Within optB88-vdW, a 2D form of HfS6SnZr (space group R3) (thickness 1 layer) is found to have an IP of 6.92 eV.
The (100) surface of YB2C (space group Pbam) (10.0 Å film) was studied in PBEsol, where its density of states N(E) averaged over approximately E_F ± 0.2 eV equals 0.203 states/eV per atom.
OSrTeZn (space group P63mc) was studied in PBEsol, where its direction-averaged hole mass m_h (harmonic mean) equals 0.307 m0, its G_VRH equals 25.94 GPa, its aggregate Young's modulus Y (VRH) equals 66.67 GPa, its single-crystal elastic constant C11 equals 101.2 GPa and its single-crystal elastic constant C12 equals 46.68 GPa.
Within vdW-DF3-opt2, the (100) face of PtTe5 (space group P2/m) (15.3 Å thick film) is found to have a work function φ of 5.03 eV.
A neutral phosphorus-on-nitrogen antisite in Ga4NP3 (space group P3m1) (32-atom host supercell) was studied in r2SCAN, where its average outward displacement of the defect's nearest neighbors equals 0.236 Å and its largest displacement magnitude among host-lattice atoms equals 0.289 Å.
Ag8As (space group I4/mmm) was studied in PBEsol, where its atomic volume equals 16.8 Å³ per atom.
The (100) surface of Ba4SbTe2Br (space group I4/mmm) (13.8 Å film) was studied in SCAN, where its electron affinity equals 2.38 eV.
A neutral O vacancy (site 1 of 2) in Ba2CuBiO6 (space group I4/mmm) (40-atom cell) was studied in r2SCAN, where its average outward displacement of the defect's nearest neighbors equals 0.002 Å and its largest displacement magnitude among host-lattice atoms equals 0.154 Å.
The (110) surface of TiPdZn2 (space group F-43m) (4.3 Å film) was studied in optB88-vdW (remark: doubtful), where its density of states N(E) averaged over approximately E_F ± 0.2 eV equals 1.015 states/eV per atom.
Within HSE06+D3, a 2D form of ClH2La (space group R-3m) (3L) (remark: doubtful: the cell may not be fully relaxed) is found to have an energy of cleavage of 0.19 J/m^2.
Within PBEsol, the (10-11) surface of Fe6Ga (space group R-3m) (10.2 Å film) is found to have a work function φ of 4.05 eV.
The (11-20) face of C2Ta3 (space group R-3m) (10.9 Å thick film) was studied in SCAN+rVV10, where its work function φ equals 3.76 eV.
A neutral cadmium-on-tellurium antisite in ordered CdS0.5Se0.25Te0.25 (space group Amm2) (32-atom host supercell) was studied in PBEsol, where its calculated E_LUMO − E_HOMO equals 0.119 eV.
Within HSE06, Cu substituting for Mn in Hf2MnRh (space group P4/mmm) (1 in 8) is found to have a density of states N(E) averaged over approximately E_F ± 0.4 eV of 0.277 states/eV per atom.
Within PBEsol, Co2Ni2PtRh3 (space group Cm) is found to have a density of states N(E) averaged over approximately E_F ± 0.4 eV of 1.479 states/eV per atom, a spin polarisation in the vicinity of the Fermi level of -16.50 %, a maximum local spin moment of 1.794 Bohr magnetons and an E_mix (ref. Co5PtNi2 and Rh5PtNi2, both Cm) of 19.52 meV per atom.
Within r2SCAN, the (010) face of ordered Mg0.5Hg0.5S (space group Cm) (7.6 Å thick film) is found to have an IP of 6.18 eV.
The (110) face of CPSc3 (space group Cmcm) (10.0 Å thick film) was studied in PBEsol, where its surface energy σ equals 1.87 J/m^2.
Within LDA, OsZr4 (space group P-1) is found to have a density of states N(E) averaged over approximately E_F ± 0.4 eV of 1.113 states/eV per atom.
The (11-20) face of Cl4HNa5 (space group R-3m) (3.9 Å thick film) was studied in PET-OMat-S+D3(BJ) (machine-learned potential), where its surface energy σ equals 0.42 J/m^2.
Hydrogen at the oxygen position (2-fold site) in FInO3Se (space group P21/m) (site fraction 1/12) was studied in MS0, where its net μ_spin per cell equals 1 Bohr magnetons and its maximum local spin moment equals 0.418 Bohr magnetons.
The (001) face of Ca3Y (space group P4/nmm) (21.5 Å thick film) was studied in PBEsol, where its surface energy σ equals 0.52 J/m^2.
Within MACE-MPA-0 (machine-learned potential), the (11-20) face of AgIn5Ni2Pd2 (space group P3m1) (6.6 Å thick film) is found to have a surface energy σ of 0.78 J/m^2.
Within r2SCAN, Rb6TaNbSe6Te2 (space group Cm) is found to have an E_form of -1.25 eV atom⁻¹.
Within HSE06, ordered Hg2NI0.75Cl0.25 (space group P-3m1) is found to have a calculated band gap E_g of 1.69 eV.